Task: estimate the r2SCAN result for SrAu<sub>4</sub>Bi (F-43m, #216).
Answer: formation energy -0.44 eV/atom

Q: What does r2SCAN give for CaNiAsN (P4/nmm, #129)?
A: The log moment slope with log volume is 3.58 and the hydrostatic bulk modulus is 110 GPa.

Task: estimate the r2SCAN+rVV10 result for hafnium(III) iodide (P6<sub>3</sub>/mcm, #193).
Answer: daylight through a 10 nm film 91 %, width of hyperbolic range 1.12 eV and mean interband ε2 from 800 to 2500 nm 0.50

Task: estimate the r2SCAN+U result for CrSiO2 (#13).
Answer: net magnetic moment 0.00 μB/atom

Q: What does r2SCAN give for Co<sub>2</sub>ZnGa (I4/mmm, #139)?
A: The electrons per atom (filled shells, Co 3d) is 8.0, the band centre from the Fermi level (filled shells, Co 3d) is -1.66 eV, the electrons per atom (filled shells, Zn 3d) is 9.9, the band centre from the Fermi level (filled shells, Zn 3d) is -7.31 eV, the electrons per atom (filled shells, Ga 4s) is 1.3 and the band centre from the Fermi level (filled shells, Ga 4s) is -7.42 eV.

Q: What does r2SCAN give for AgIn<sub>6</sub>Ga<sub>2</sub> (C2/m, #12)?
A: The reflectance (450 nm) is 85 %, the reflectance (550 nm) is 86 %, the reflectance (633 nm) is 86 % and the reflectance (650 nm) is 86 %.

Task: estimate the r2SCAN result for Y<sub>2</sub>PtCu<sub>4</sub>Ga<sub>3</sub> (P-4m2, #115).
Answer: shear modulus 28.0 GPa, Young's modulus 77.7 GPa, Poisson ratio 0.39, density 8.25 g/cm³, hydrostatic bulk modulus 112 GPa and universal anisotropy index 0.52

Task: estimate the r2SCAN result for calcium selenite (Pnma, #62).
Answer: mean Bader charge (Ca) 1.65 e, mean Bader charge (Se) 2.03 e and mean Bader charge (O) -1.23 e

Q: What does r2SCAN+rVV10 give for LaZnCl<sub>5</sub> (C2/c, #15)?
A: The band centre from the valence band top (filled shells, Cl 3p) is -1.04 eV.

Q: What does r2SCAN give for KIrTeO<sub>6</sub> (Imma, #74)?
A: The mean Bader basin volume (K) is 22.4 Å³, the mean Bader basin volume (Ir) is 11.2 Å³, the mean Bader basin volume (Te) is 8.6 Å³ and the mean Bader basin volume (O) is 14.1 Å³.

Q: What does r2SCAN give for TaIr<sub>2</sub> (Cmmm, #65) (remark: metallic, and in good metals electrons carry most of the heat)?
A: The bulk over shear modulus is 2.16, the longitudinal sound speed is 5.05 km/s, the transverse sound speed is 2.70 km/s, the mean sound speed is 3.02 km/s, the Debye temperature is 362 K and the minimum lattice thermal conductivity is 0.95 W/(m K).

Task: estimate the r2SCAN result for La2Pt9Al16 (Immm).
Answer: electrons per atom (filled shells, Al 3p) 2.1 and band centre from the Fermi level (filled shells, Al 3p) -4.07 eV

Task: estimate the r2SCAN+rVV10 result for RbLa2Cl8 (Cmmm).
Answer: volume 29.4 Å³/atom

Task: estimate the r2SCAN result for RuIrGa<sub>2</sub> (Fm-3m, #225).
Answer: states at Fermi level with spin-orbit coupling 0.26 per eV per atom

Q: What does r2SCAN give for Ba<sub>2</sub>SrCaO<sub>4</sub> (P2/m, #10)?
A: The volume is 18.3 Å³/atom.

Task: estimate the r2SCAN result for Mg4NiSb (Immm) (remark: elastically unstable).
Answer: elastic constant (C11) 80.8 GPa, elastic constant (C12) 35.7 GPa, elastic constant (C13) 24.5 GPa, elastic constant (C22) 57.3 GPa, elastic constant (C23) 22.4 GPa and elastic constant (C33) 104 GPa